Simulation summary

Calculations on ZnSiP2 (Pna21) (uniaxial strain ε = +0.75% along [100]) with r²SCAN yield an optical absorption threshold at 10 per micron of 2.947 eV, a power reflection coefficient at 589 nm of 30.81 %, an index of refraction at 589 nm of 3.495, a 589 nm extinction coefficient of 0.001, an index of refraction at 193 nm of 1.729 and a 193 nm extinction coefficient of 2.740. When unstrained ZnSiP2 (I-42d) is measured, the refractive index is 3.31 (at 600 nm, in the basal plane, 300 K).
Calculations on Cs2PdCdBr6 (I4/mmm) with DD-r2SCANH yield an optical absorption threshold at 10 per micron of 2.498 eV, a power reflection coefficient at 589 nm of 16.67 %, an index of refraction at 589 nm of 2.380, a 589 nm extinction coefficient of 0.000, an index of refraction at 193 nm of 1.554 and a 193 nm extinction coefficient of 0.214.
Calculations on NaCoRhF6 (P312) with r²SCAN yield an optical absorption threshold at 10 per micron of 5.818 eV, a power reflection coefficient at 589 nm of 5.748 %, an index of refraction at 589 nm of 1.615, a 589 nm extinction coefficient of 0.124, an index of refraction at 193 nm of 2.424 and a 193 nm extinction coefficient of 0.918.
With DD-RSH-CAM, we obtain for ScNbF8 (Amm2) an optical absorption threshold at 10 per micron of 10.22 eV, a power reflection coefficient at 589 nm of 4.318 %, an index of refraction at 589 nm of 1.525, a 589 nm extinction coefficient of 0.000, an index of refraction at 193 nm of 1.608 and a 193 nm extinction coefficient of 0.000.
With r²SCAN, we obtain for In3AuO6 (P-1) (under 2 GPa) an optical absorption threshold at 10 per micron of 2.808 eV, a power reflection coefficient at 589 nm of 19.93 %, an index of refraction at 589 nm of 2.613, a 589 nm extinction coefficient of 0.011, an index of refraction at 193 nm of 1.968 and a 193 nm extinction coefficient of 0.781.
Calculations on Sb2SeO6 (Ccce) with HSE12s yield an optical absorption threshold at 10 per micron of 3.793 eV, a power reflection coefficient at 589 nm of 18.79 %, an index of refraction at 589 nm of 2.530, a 589 nm extinction coefficient of 0.000, an index of refraction at 193 nm of 2.715 and a 193 nm extinction coefficient of 1.558.
Calculations on K2HfBr5I (I4mm) (lattice fixed to that of Tl2HfBr5I) with HSE06 yield an optical absorption threshold at 10 per micron of 4.006 eV, a power reflection coefficient at 589 nm of 10.94 %, an index of refraction at 589 nm of 1.988, a 589 nm extinction coefficient of 0.000, an index of refraction at 193 nm of 2.168 and a 193 nm extinction coefficient of 0.400.
With LC-ωPBE, we obtain for Na2ScBiSe2S2 (P2/m) (+0.5% (001) biaxial strain) an optical absorption threshold at 10 per micron of 7.690 eV, a power reflection coefficient at 589 nm of 12.60 %, an index of refraction at 589 nm of 2.100, a 589 nm extinction coefficient of 0.000, an index of refraction at 193 nm of 2.580 and a 193 nm extinction coefficient of 0.000.
Calculations on B5H9 (I4mm) with r2SCAN+D3(BJ) yield an optical absorption threshold at 10 per micron of 6.497 eV, a power reflection coefficient at 589 nm of 6.986 %, an index of refraction at 589 nm of 1.718, a 589 nm extinction coefficient of 0.000, an index of refraction at 193 nm of 2.301 and a 193 nm extinction coefficient of 0.118.
Calculations on BaPb2Te3 (P-3m1) ((0001)-plane biaxial strain: +1%, cell clamped out of plane) with HSE06 yield an optical absorption threshold at 10 per micron of 2.382 eV, a power reflection coefficient at 589 nm of 37.65 %, an index of refraction at 589 nm of 4.174, a 589 nm extinction coefficient of 0.088, an index of refraction at 193 nm of 0.915 and a 193 nm extinction coefficient of 1.337.
With r²SCAN, we obtain for SiGe (P-4m2) an optical absorption threshold at 10 per micron of 2.233 eV, a power reflection coefficient at 589 nm of 42.33 %, an index of refraction at 589 nm of 4.714, a 589 nm extinction coefficient of 0.205, an index of refraction at 193 nm of 0.962 and a 193 nm extinction coefficient of 2.779.
With PBEsol, we obtain for SnSeO5 (C2/c) an optical absorption threshold at 10 per micron of 3.323 eV, a power reflection coefficient at 589 nm of 13.62 %, an index of refraction at 589 nm of 2.170, a 589 nm extinction coefficient of 0.009, an index of refraction at 193 nm of 1.911 and a 193 nm extinction coefficient of 0.603.
With HSE06, we obtain for Sr3WO6 (C2/m) an optical absorption threshold at 10 per micron of 4.986 eV, a power reflection coefficient at 589 nm of 11.52 %, an index of refraction at 589 nm of 2.028, a 589 nm extinction coefficient of 0.000, an index of refraction at 193 nm of 1.545 and a 193 nm extinction coefficient of 1.362.
With LC-ωPBE, we obtain for SiSSe (P21/c) (+1% uniaxial strain along [001]) an optical absorption threshold at 10 per micron of 9.113 eV, a power reflection coefficient at 589 nm of 9.159 %, an index of refraction at 589 nm of 1.868, a 589 nm extinction coefficient of 0.000, an index of refraction at 193 nm of 2.068 and a 193 nm extinction coefficient of 0.000.
With r²SCAN, we obtain for Ag3TiF7 (R3m) an optical absorption threshold at 10 per micron of 2.773 eV, a power reflection coefficient at 589 nm of 12.09 %, an index of refraction at 589 nm of 2.065, a 589 nm extinction coefficient of 0.031, an index of refraction at 193 nm of 1.883 and a 193 nm extinction coefficient of 0.449.
With PBEsol, we obtain for Y2TaNbO8 (P2) an optical absorption threshold at 10 per micron of 4.281 eV, a power reflection coefficient at 589 nm of 16.59 %, an index of refraction at 589 nm of 2.374, a 589 nm extinction coefficient of 0.000, an index of refraction at 193 nm of 2.486 and a 193 nm extinction coefficient of 1.006.
Calculations on TiPt2Se6 (C2/m) with MGGAC yield an optical absorption threshold at 10 per micron of 1.151 eV, a power reflection coefficient at 589 nm of 41.83 %, an index of refraction at 589 nm of 4.125, a 589 nm extinction coefficient of 1.450, an index of refraction at 193 nm of 1.598 and a 193 nm extinction coefficient of 1.145.
Calculations on KCO2H (Cmcm) (-1% biaxial strain in the (100) plane) with r2SCANh (remark: doubtful: the result may owe much to the strain of another method's geometry) yield an optical absorption threshold at 10 per micron of 7.039 eV.
With DD-r2SCANH, we obtain for HgCN2 (P21/c) (-1% (001) biaxial strain) an optical absorption threshold at 10 per micron of 4.604 eV, a power reflection coefficient at 589 nm of 12.88 %, an index of refraction at 589 nm of 2.119, a 589 nm extinction coefficient of 0.000, an index of refraction at 193 nm of 2.020 and a 193 nm extinction coefficient of 1.089.
With HSE06, we obtain for Ca3MgZn2N2As2 (Pm) an optical absorption threshold at 10 per micron of 2.643 eV, a power reflection coefficient at 589 nm of 28.25 %, an index of refraction at 589 nm of 3.265, a 589 nm extinction coefficient of 0.109, an index of refraction at 193 nm of 1.658 and a 193 nm extinction coefficient of 1.795.
Calculations on Ca3N2 (P63/mmc) with LDA yield an optical absorption threshold at 10 per micron of 2.200 eV, a power reflection coefficient at 589 nm of 24.88 %, an index of refraction at 589 nm of 2.922, a 589 nm extinction coefficient of 0.420, an index of refraction at 193 nm of 2.127 and a 193 nm extinction coefficient of 1.172.
Calculations on SrAl2O4 (P21) (-1.5% (010) biaxial strain) with r²SCAN yield an optical absorption threshold at 10 per micron of 6.458 eV, a power reflection coefficient at 589 nm of 6.394 %, an index of refraction at 589 nm of 1.677, a 589 nm extinction coefficient of 0.000 and an index of refraction at 193 nm of 2.002. In the lab, unstrained SrAl2O4 (P21) shows a refractive index of 1.649 (at 589 nm, least principal value).
With r2SCAN0, we obtain for RbAlS2 (Immm) an optical absorption threshold at 10 per micron of 6.214 eV, a power reflection coefficient at 589 nm of 8.801 %, an index of refraction at 589 nm of 1.844, a 589 nm extinction coefficient of 0.000, an index of refraction at 193 nm of 2.508 and a 193 nm extinction coefficient of 0.217.
With evGW0@r2SCAN, we obtain for NiAs-type BaO (-2.4% (11-20) biaxial strain) an optical absorption threshold at 10 per micron of 5.060 eV, a power reflection coefficient at 589 nm of 11.67 %, an index of refraction at 589 nm of 2.038, a 589 nm extinction coefficient of 0.000, an index of refraction at 193 nm of 2.477 and a 193 nm extinction coefficient of 0.893. As measured, unstrained BaO (Fm-3m) has a refractive index of 1.98 (at 589 nm, made by fusion).
With SCAN+rVV10, we obtain for SnO (Pca21) (uniaxial strain ε = +1.5% along [100]) an optical absorption threshold at 10 per micron of 2.884 eV, a power reflection coefficient at 589 nm of 24.21 %, an index of refraction at 589 nm of 2.938, a 589 nm extinction coefficient of 0.007, an index of refraction at 193 nm of 1.528 and a 193 nm extinction coefficient of 1.257. Measurements on unstrained SnO (P4/nmm) find a refractive index of 2.78 (at 589 nm).
With Hartree-Fock, we obtain for HgZnSSe (P63mc) an optical absorption threshold at 10 per micron of 7.653 eV, a power reflection coefficient at 589 nm of 10.41 %, an index of refraction at 589 nm of 1.953, a 589 nm extinction coefficient of 0.000, an index of refraction at 193 nm of 2.217 and a 193 nm extinction coefficient of 0.000.
Calculations on Bi2LaGaO6 (R3) (lattice fixed to that of Bi2LaAlO6) with r²SCAN yield an optical absorption threshold at 10 per micron of 3.490 eV, a power reflection coefficient at 589 nm of 18.66 %, an index of refraction at 589 nm of 2.521, a 589 nm extinction coefficient of 0.000, an index of refraction at 193 nm of 2.213 and a 193 nm extinction coefficient of 1.538.
Calculations on TiAlO3 (R3m) with r²SCAN yield an optical absorption threshold at 10 per micron of 0.895 eV, a power reflection coefficient at 589 nm of 14.34 %, an index of refraction at 589 nm of 2.219, a 589 nm extinction coefficient of 0.022, an index of refraction at 193 nm of 2.037 and a 193 nm extinction coefficient of 1.342.
With r²SCAN, we obtain for Ge2SiN4 (I-42d) (uniaxial strain ε = -2% along [001]) an optical absorption threshold at 10 per micron of 5.042 eV, a power reflection coefficient at 589 nm of 15.07 %, an index of refraction at 589 nm of 2.269, a 589 nm extinction coefficient of 0.000, an index of refraction at 193 nm of 2.796 and a 193 nm extinction coefficient of 0.762.
Calculations on MgCd2HgS4 (I-42m) (uniaxial strain ε = +0.8% along [100]) with PBEsol yield an optical absorption threshold at 10 per micron of 2.607 eV, a power reflection coefficient at 589 nm of 22.36 %, an index of refraction at 589 nm of 2.760, a 589 nm extinction coefficient of 0.285, an index of refraction at 193 nm of 2.108 and a 193 nm extinction coefficient of 1.514.
With TASK, we obtain for CuSiBiS (R3m) an optical absorption threshold at 10 per micron of 2.000 eV, a power reflection coefficient at 589 nm of 35.30 %, an index of refraction at 589 nm of 3.817, a 589 nm extinction coefficient of 0.627, an index of refraction at 193 nm of 2.043 and a 193 nm extinction coefficient of 1.859.
Calculations on AgTaO3 (C2/m) with r²SCAN yield an optical absorption threshold at 10 per micron of 3.531 eV, a power reflection coefficient at 589 nm of 16.52 %, an index of refraction at 589 nm of 2.369, a 589 nm extinction coefficient of 0.000 and an index of refraction at 193 nm of 2.174.